Calculated properties

formula  space group  functional  remark  result
Nb$_{6}$NiGa$_{2}$  #189  r2SCAN  -  average interband ε₂ between 800 and 2500 nm 46
Sr$_{2}$PtAuIn$_{4}$  #38  r2SCAN  -  In 5p electron count per atom (filled states) 2.4; mean energy of the filled indium 5p states measured from the Fermi level -2.68 eV
RbGaO2  Pbca  r2SCAN  -  VB1–VB2 splitting 0.00 eV
MgAu$_{5}$Al  #123  r2SCAN  metallic, and in good metals electrons carry most of the heat  electronic thermal conductivity from the Wiedemann–Franz law at 300 K 86 W m⁻¹ K⁻¹; Pugh ratio (K/G) 4.50; longitudinal elastic wave velocity (v$_{l}$) 3.38 km s⁻¹; transverse sound velocity 1.40 km s⁻¹; Debye sound velocity v$_{D}$ 1.59 km s⁻¹; characteristic Debye temperature Θ 181 K; κ$_{min}$ 0.51 W m⁻¹ K⁻¹
Y$_{3}$Pt$_{2}$CuIn$_{3}$  #189  r2SCAN  -  DOS at the Fermi level (SOC included) 0.52 per eV per atom
Ba$_{3}$Ga$_{2}$Sn$_{7}$  #10  r2SCAN  -  gallium electric field gradient (V$_{zz}$) -0.72 ×10²¹ V/m²; Ga-site field-gradient asymmetry parameter 0.92; absolute value of eQV_zz/h at the gallium nucleus 3.00 MHz; highest nuclear quadrupole resonance frequency of gallium 1.70 MHz
Sr$_{5}$Cr$_{3}$O$_{12}$F  #4  r2SCAN+U  -  m$_{e}$* 7.90 mₑ
MgZr$_{4}$Ir$_{5}$  #123  r2SCAN  -  unscreened free-electron (Drude) plasma energy 5.21 eV; lowest principal unscreened plasma frequency 1.73 eV; lowest plasmon energy 14.40 eV; plasmonic quality factor −ε$_{1}$/ε$_{2}$ at 633 nm 0.12; total solar absorptance of an opaque surface 41 %; T$_{vis}$ of a 10 nm film 32 %
YPdSi$_{3}$  #107  r2SCAN  -  calculated band gap 0.0 eV
Hf2TaZn  P4/mmm  r2SCAN  -  cell volume per atom 19 Å³/atom
Zn$_{2}$(OH)$_{3}$Cl  #62  r2SCAN  -  chlorine electric field gradient (V$_{zz}$) 2.23 ×10²¹ V/m²; Cl-site field-gradient asymmetry parameter 0.43; absolute value of eQV_zz/h at the chlorine nucleus 4.41 MHz; highest nuclear quadrupole resonance frequency of chlorine 2.27 MHz
MnNi$_{9}$Ge$_{2}$  #123  r2SCAN  -  mean Mn Bader volume 10.0 Å3; mean Ni Bader volume 10.9 Å3; mean Ge Bader volume 12.4 Å3
ZrNbW$_{4}$  #216  r2SCAN  -  ε$_{2}$ at 3 eV excluding the intraband (Drude) term 25; ε$_{2}$ at 5 eV excluding the intraband (Drude) term 15
Mn9(PO4)8  P-1  r2SCAN+U shifted to the HSE06 gap  -  refractive index for 589 nm light polarised at an angle of 36° to the a-axis 1.74; real part of the refractive index at 589 nm with the electric field 24° off the b axis 1.80; 589 nm refractive index for polarization 30° off the c-axis 1.86
Al2O3  Pna21  r2SCAN with spin–orbit coupling  -  spin-splitting energy ΔE (VB) 0.00 meV; CB spin splitting 0.00 meV
Tl$_{2}$AgMnCl$_{5}$  #36  r2SCAN+U+rVV10  -  distance between the nearest silver and chlorine atoms 2.49 Å; distance between the nearest manganese and chlorine atoms 2.55 Å; distance between the nearest thallium and chlorine atoms 3.06 Å